Simulation summary

formula & space group & theory & remark & formation energy [eV/atom] & lab value \\
\hline
TiRuCN & I-4m2 & vdW-DF3-opt1 & - & -0.4 & - \\
Sc$_4$HfAg & P4/mmm & r²SCAN & - & 0.0 & - \\
Sr$_2$HfZrO$_6$ & I4/m & r2SCAN+D3(BJ)-ATM & - & -3.7 & - \\
BaSbBiO6 & P312 & MS-PBEl & - & -1.6 & - \\
AgSbO$_2$ & C2/c & r2SCAN+D4 & - & -1.0 & - \\
AcAgOSe & P4/nmm & DFT-LDA & - & -2.2 & - \\
Mg$_2$Pb$_2$S$_3$Se & R3m & r²SCAN & - & -1.0 & - \\
ScInCO & P6$_3$mc & MACE-MPA-0 (machine-learned potential) & - & -1.1 & - \\
Ba$_3$Sr & Fm-3m & PET-OMat-S (machine-learned potential) & - & 0.0 & - \\
BaSrMg2Zn4Ge4 & C2/m & GGA-PBEsol & - & -0.4 & - \\
NaInS2 & R-3m & LAK & - & -1.2 & - \\
fluorite-type SrCl2 & Fm-3m & GGA-PBEsol & - & -2.6 & formation enthalpy -828.9 kJ/mol (cubic, 298 K) \\
Ca10CuAg & I4/mmm & GGA-PBEsol & - & 0.0 & - \\
NbAu3 & Pmmn & PET-OMat-S (machine-learned potential) & - & -0.1 & - \\
In2Al5As5Bi2 & R3m & GGA-PBEsol & - & -0.2 & - \\
HfTiAu$_2$ & P4mm & WC & - & -0.5 & - \\
Cd$_4$STe$_3$ & Amm2 & r²SCAN & - & -0.6 & - \\
Na4RaP2 & R-3m & GGA-PBEsol & - & -0.5 & - \\
magnesium metaborate & C2/c & r2SCAN+rVV10 & - & -2.8 & - \\
BaCaZnSb$_2$ & Cmc2$_1$ & r2SCAN+SOC & - & -1.0 & - \\
Ti$_2$MoRu & Fm-3m & mBEEF & - & -0.4 & - \\
Hg$_2$Pd$_3$ & C2/m & MACE-MPA-0 (machine-learned potential) & - & -0.1 & - \\
SrIrRhSe$_6$ & P312 & GGA-PBEsol & - & -0.5 & - \\
WPt$_3$ & P6$_3$/mmc & PET-OMat-S (machine-learned potential) & - & -0.2 & - \\
Zn$_6$HgSe$_3$Te$_4$ & R3m & r2SCAN+SOC & doubtful: it includes the strain energy of another functional's geometry & -0.6 & - \\
Cu$_2$PbTe$_3$ & Imm2 & PBEsol+D3(BJ) & doubtful: it includes the strain energy of another functional's geometry & 0.1 & - \\
SrCuBi & P-6m2 & RPA@r2SCAN & - & -0.6 & - \\
ZrInSe & P4/nmm & WC & doubtful: it includes the strain energy of another functional's geometry & -0.8 & - \\
MoCo$_2$B$_2$ & I4/mmm & GAM & - & -0.3 & - \\
SrAl$_2$C$_2$ & P-3m1 & PET-OMat-S (machine-learned potential) & - & -0.1 & - \\
Mg$_4$AsPN$_6$ & Cm & LAK & doubtful: it includes the strain energy of another functional's geometry & -0.9 & - \\
H$_2$Pb$_2$SOI$_2$ & Cm & optPBE-vdW & - & -0.8 & - \\